DFT results

* MgMo2Si2 in P4/mbm, (100) surface, 13.2 Å film: TM density of states within about 0.2 eV of the Fermi energy 0.622 states/eV per atom
* HfZrAsP in R3m, (11-20) surface, 5.5 Å film: N12 density of states within about 0.2 eV of the Fermi energy 0.545 states/eV per atom
* BaAuZn2Si in I4mm, (100) surface, 4.4 Å film: DFT-HSE06 (remark: doubtful) density of states within about 0.2 eV of the Fermi energy 0.329 states/eV per atom
* Zr5Zn4Ga in #123, (110) slab, 4.4 Å film: DFT (LDA) density of states within about 0.2 eV of the Fermi energy 1.298 states/eV per atom
* CaMg2Cu2 in #12, (010) slab, 8.1 Å film: HSE12s density of states within about 0.2 eV of the Fermi energy 0.448 states/eV per atom
* Mg6Si2N in Fm-3m: r2SCAN+rVV10 density of states within about 0.2 eV of the Fermi energy 0.403 states/eV per atom
* LaYAgZn in #216, (110) slab, 7.7 Å film: r2SCAN+SOC density of states within about 0.2 eV of the Fermi energy 1.006 states/eV per atom
* Y3NiIn5, film, in (10-10) orientation,, about 13 Å thick (on the ordered crystal's own axes), with Ga for the outermost In: DFT (LDA) density of states within about 0.2 eV of the Fermi energy 0.561 states/eV per atom
* PtPd5 in #12, (100) slab, 4.5 Å film: DFT-HSE06 density of states within about 0.2 eV of the Fermi energy 1.137 states/eV per atom
* Nb2Co7 in #12, (001) slab, 11.7 Å film: DFT-PBEsol density of states within about 0.2 eV of the Fermi energy 1.354 states/eV per atom, spin polarisation in the vicinity of the Fermi level -45.66 %, largest on-site spin moment 1.486 Bohr magnetons
* ZrTiNb2N4 in #156, (11-20) slab, 7.5 Å film: DFT-HSE06 density of states within about 0.2 eV of the Fermi energy 0.288 states/eV per atom
* BaNiSb in #198, (001) slab, 13.6 Å film: DFT-PBEsol density of states within about 0.2 eV of the Fermi energy 0.608 states/eV per atom
* Ti3Ir in #225, (110) slab, 4.4 Å film: rev-vdW-DF2 density of states within about 0.2 eV of the Fermi energy 1.884 states/eV per atom
* LaPd4In2 in #139, (101) slab, 4.4 Å film: optB88-vdW density of states within about 0.2 eV of the Fermi energy 0.610 states/eV per atom
* SrRh2SiAs in #107, (100) slab, 8.2 Å film: DFT-PBEsol density of states within about 0.2 eV of the Fermi energy 0.572 states/eV per atom
* RbTeF6, (11-20) film, about 8 Å thick (on the ordered crystal's own axes), with Br for the outermost F: DFT-r2SCAN density of states within about 0.2 eV of the Fermi energy 0.128 states/eV per atom
* V2S3 in #167: TM density of states within about 0.2 eV of the Fermi energy 0.505 states/eV per atom
* Ag2AuIn in P3m1, (11-20) surface, 9.0 Å film: WC (remark: doubtful) density of states within about 0.2 eV of the Fermi energy 0.321 states/eV per atom
* CaAgGe2, (010) film, about 8 Å thick (on the ordered crystal's own axes): DFT-HSE06 density of states within about 0.2 eV of the Fermi energy 0.375 states/eV per atom
* Nb5Se4 in #87, (001) slab, 6.8 Å film: DFT-PBEsol density of states within about 0.2 eV of the Fermi energy 0.643 states/eV per atom
* YTiGe in #139: DFT-HSE06 density of states within about 0.2 eV of the Fermi energy 0.314 states/eV per atom, spin polarisation in the vicinity of the Fermi level 58.07 %, largest on-site spin moment 1.165 Bohr magnetons
* MgNi5 in #65, (010) slab, 10.7 Å film: SOGGA density of states within about 0.2 eV of the Fermi energy 1.423 states/eV per atom, spin polarisation in the vicinity of the Fermi level -70.78 %, largest on-site spin moment 0.584 Bohr magnetons
* Co2NiTe6 in #162: HISS+SOC (remark: doubtful: the k-mesh, or the interpolation on it, may be too coarse) density of states within about 0.2 eV of the Fermi energy 0.279 states/eV per atom
* Ga3Al2P3Sb2 in #160: optPBE-vdW density of states within about 0.2 eV of the Fermi energy 0.029 states/eV per atom